DFT results

rSCAN gives Fe3CoN4 (iron cobalt nitride) in No. 215 (remark: doubtful: it includes the strain energy of another functional's geometry) a mixing energy relative to CoN and FeN in the F-43m structure of -19.44 meV/atom.